compound; system; theory; remark; result
anatase TiO2 with 2 Lu for Ti and 1 O vacancy in 16 formula units; lowest arrangement found, stress-free, space group P1, the ideal anatase cell's axes a ≤ b, single domain at 0 K and fixed strain; r2SCAN+rVV10 with PBEsol's Born charges and ε∞; "this method missed its lab check; functionals disagree on whether it's polar; the cell is polar, so this may be a frozen ferroelectric's response"; "differential permittivity along a averaged over fields from −1 to +1 MV/cm 67.2; a-axis polarisation induced by a field of 1 MV/cm in the less polarisable sense 5.00 μC/cm2; dielectric energy density under 1 MV/cm applied in the less polarizable sense along a 2.24 J/cm³; a-axis polarisation induced by a field of 1 MV/cm in the more polarisable sense 6.72 μC/cm2; ESD at 1 MV/cm along a (softer bias polarity) 2.26 J/cm³"
perovskite SrTiO3; (001) film at -2% biaxial strain, space group I4cm, pseudocubic axes a ≤ b, single domain at 0 K and fixed strain; DFT-LDA; "the same calculation in r2SCAN+rVV10 missed its lab check; seems to include a switch that may be irreversible; the cell is polar, so this may be a frozen ferroelectric's response; omits the quantum motion that keeps real SrTiO3 non-polar"; "through-thickness large-signal dielectric constant κ for a ±1 MV/cm field swing 271; induced OOP polarization at 1 MV/cm (dielectrically stiffer sense) 5.96 μC/cm2; capacitive energy density at 1 MV/cm (E ⊥ film plane, stiffer bias direction) 2.70 J/cm³"
B1 MgO with 2 substitutional Be on the Mg sublattice per 16-formula-unit supercell; one quasi-random cell, (111) film clamped to the lattice of NbN, space group P1, pseudocubic axes a ≤ b ≤ c, single domain at 0 K and fixed strain; r2SCAN+rVV10 with PBEsol's Born charges and ε∞; "not checked against measurements; r2SCAN+rVV10 misses the rise in permittivity seen in real (Be,Mg)O films"; "through-thickness large-signal dielectric constant κ for a ±1 MV/cm field swing 12.2; induced OOP polarization at 1 MV/cm (dielectrically stiffer sense) 0.99 μC/cm2; capacitive energy density at 1 MV/cm (E ⊥ film plane, stiffer bias direction) 0.49 J/cm³"
rutile TiO2; (101) film clamped to the lattice of WO2, space group P1, the ideal rutile cell's axes, single domain at 0 K and fixed strain; r2SCAN+rVV10 with PBEsol's Born charges and ε∞; "this method missed its lab check; undoped rutile TiO2 comes out much too soft"; "through-thickness large-signal dielectric constant κ for a ±1 MV/cm field swing 103; induced OOP polarization at 1 MV/cm (dielectrically stiffer sense) 8.99 μC/cm2; capacitive energy density at 1 MV/cm (E ⊥ film plane, stiffer bias direction) 4.50 J/cm³"
Ga-substituted rutile TiO2 (12-f.u. supercell, 2 Ga_Ti, 1 oxygen vacancy); lowest arrangement found, stress-free, space group Pmm2, the ideal rutile cell's axes a ≤ b, single domain at 0 K and fixed strain; GGA-PBEsol; "the same calculation in r2SCAN+rVV10 missed its lab check; the cell is polar, so this may be a frozen ferroelectric's response; its symmetry isn't settled; undoped rutile TiO2 comes out much too soft"; "effective dielectric constant along the c axis over a ±1 MV/cm field range 284; change in c-axis polarization from 0 to 1 MV/cm 25.02 μC/cm2; volumetric capacitive energy density at 1 MV cm⁻¹ along c 7.02 J/cm³"
perovskite LaLuO3; (001) film at 0% biaxial strain, space group Pnma, pseudocubic axes a ≤ b, single domain at 0 K and fixed strain; DFT-LDA; not checked against measurements; "through-thickness large-signal dielectric constant κ for a ±1 MV/cm field swing 27.2; induced polarization along the film normal at E = 1 MV/cm 2.32 μC/cm2; dielectric energy storage density under a field of 1 MV/cm perpendicular to the film 1.17 J/cm³"
oxygen-deficient Ca-doped rutile TiO2 (2 Ti-site Ca and 2 O vacancies in 8 f.u.); lowest arrangement found, stress-free, space group Amm2, the ideal rutile cell's axes a ≤ b, single domain at 0 K and fixed strain; GGA-PBEsol; "the same calculation in r2SCAN+rVV10 missed its lab check; the rutile cell is probably only metastable; the rutile cell is partly reconstructed; its symmetry isn't settled; undoped rutile TiO2 comes out much too soft"; "effective dielectric constant along the c axis over a ±1 MV/cm field range 29.9; change in c-axis polarization from 0 to 1 MV/cm 2.56 μC/cm2; volumetric capacitive energy density at 1 MV cm⁻¹ along c 1.28 J/cm³"
MgO (halite structure); (001)-oriented film under +2% biaxial strain, space group I4/mmm, pseudocubic axes with a ≤ b, single domain, 0 K, constant strain; GGA-PBEsol; "not checked against measurements; r2SCAN+rVV10 misses the rise in permittivity seen in real (Be,Mg)O films"; "through-thickness large-signal dielectric constant κ for a ±1 MV/cm field swing 8.54; induced polarization along the film normal at E = 1 MV/cm 0.67 μC/cm2; dielectric energy storage density under a field of 1 MV/cm perpendicular to the film 0.33 J/cm³"
a (001) superlattice of rutile TiO2 and GeO2; 3 and 3 cation planes in turn, stress-free, space group Amm2, the ideal rutile cell's axes a ≤ b, single domain at 0 K and fixed strain; DFT-LDA; "the same calculation in r2SCAN+rVV10 missed its lab check; the cell is polar, so this may be a frozen ferroelectric's response; undoped rutile TiO2 comes out much too soft"; "dielectric constant perpendicular to the layers from a finite difference between ±1 MV/cm 25.4; out-of-plane ΔP at E = 1 MV/cm 2.16 μC/cm2; stored energy density ∫E dP from 0 to 1 MV/cm normal to the layers 1.08 J/cm³"
anatase TiO2 with 1 La for Ti and 1 interstitial Li in 8 formula units; lowest arrangement found, stress-free, space group P1, the ideal anatase cell's axes a ≤ b, single domain at 0 K and fixed strain; r2SCAN+rVV10 with PBEsol's Born charges and ε∞; "this method missed its lab check; the cell is polar, so this may be a frozen ferroelectric's response"; "large-signal εr (E ∥ b, ±1 MV/cm) 49.7; change in b-axis polarization from 0 to 1 MV/cm, for the stiffer sign of the field 4.04 μC/cm2; charged energy density for a b-axis field of 1 MV/cm with the dielectrically stiffer polarity 1.98 J/cm³; P(1 MV/cm) − P(0) along the softer sense of b 4.59 μC/cm2; stored energy density ∫E dP from 0 to 1 MV/cm along b, on the softer side of the P–E curve 2.34 J/cm³"
anatase TiO2; (100) film at -2% biaxial strain, space group Imma, the ideal anatase cell's axes, single domain at 0 K and fixed strain; r2SCAN+rVV10 with PBEsol's Born charges and ε∞; this method missed its lab check; "through-thickness large-signal dielectric constant κ for a ±1 MV/cm field swing 74.0; induced polarization along the film normal at E = 1 MV/cm 6.46 μC/cm2; dielectric energy storage density under a field of 1 MV/cm perpendicular to the film 3.19 J/cm³"
perovskite polymorph of LaAlO3; (110)-oriented film under 0% biaxial strain, space group R-3c, pseudocubic axes with a ≤ b, single domain, 0 K, constant strain; r2SCAN+rVV10 with PBEsol's Born charges and ε∞; "not checked against measurements; its symmetry isn't settled"; "through-thickness large-signal dielectric constant κ for a ±1 MV/cm field swing 27.0; induced polarization along the film normal at E = 1 MV/cm 2.30 μC/cm2; dielectric energy storage density under a field of 1 MV/cm perpendicular to the film 1.15 J/cm³"
superlattice of alternating rutile TiO2 and HfO2 layers in the (100) orientation; 1 and 1 cation planes in turn, stress-free, space group Cmm2, the ideal rutile cell's axes, single domain at 0 K and fixed strain; DFT-LDA; "the same calculation in r2SCAN+rVV10 missed its lab check; the cell is polar, so this may be a frozen ferroelectric's response; undoped rutile TiO2 comes out much too soft"; "dielectric constant perpendicular to the layers from a finite difference between ±1 MV/cm 37.6; out-of-plane ΔP at E = 1 MV/cm 3.24 μC/cm2; stored energy density ∫E dP from 0 to 1 MV/cm normal to the layers 1.62 J/cm³"
anatase-type TiO2 containing 1 interstitial H and 1 Ti-site Gd for every 8 formula units; lowest-energy config. found, stress = 0, SG P1, ideal anatase axes, a ≤ b, single domain, const. strain, T = 0 K; DFT-LDA; "the same calculation in r2SCAN+rVV10 missed its lab check; the cell is polar, so this may be a frozen ferroelectric's response"; "large-signal εr (E ∥ b, ±1 MV/cm) 39.6; change in b-axis polarization from 0 to 1 MV/cm, for the stiffer sign of the field 3.39 μC/cm2; charged energy density for a b-axis field of 1 MV/cm with the dielectrically stiffer polarity 1.68 J/cm³; P(1 MV/cm) − P(0) along the softer sense of b 3.44 μC/cm2; stored energy density ∫E dP from 0 to 1 MV/cm along b, on the softer side of the P–E curve 1.71 J/cm³"
Ruddlesden-Popper Sr4Ti3O10; (001) film at +0.5% biaxial strain, space group I4/mmm, the ideal Ruddlesden-Popper cell's axes a ≤ b, single domain at 0 K and fixed strain; r2SCAN+rVV10 with PBEsol's Born charges and ε∞; "this method missed its lab check; functionals disagree on whether it's polar"; "through-thickness large-signal dielectric constant κ for a ±1 MV/cm field swing 35.8; induced polarization along the film normal at E = 1 MV/cm 3.08 μC/cm2; dielectric energy storage density under a field of 1 MV/cm perpendicular to the film 1.54 J/cm³"
perovskite polymorph of SrZrO3; monodomain epitaxial (111) film, misfit strain +2%, P21/c symmetry, a ≤ b ≤ c in pseudocubic notation, at 0 K and constant strain; GGA-PBEsol; not checked against measurements; "through-thickness large-signal dielectric constant κ for a ±1 MV/cm field swing 38.4; induced polarization along the film normal at E = 1 MV/cm 3.31 μC/cm2; dielectric energy storage density under a field of 1 MV/cm perpendicular to the film 1.66 J/cm³"